With r2SCAN+rVV10, we obtain for antipolar orthorhombic (Pbca) HfO2 with Ca on 3.12% of the cation sites and compensating vacancies on 1.56% of the O sites (clamped to the polar phase's (111) plane at +1% biaxial strain, in its own lowest orientation, one quasi-random Hf31CaO63 cell) a mean atomic charge of Ca from Bader analysis of 1.58 e, a mean atomic charge of Hf from Bader analysis of 2.73 e and a mean atomic charge of O from Bader analysis of -1.37 e.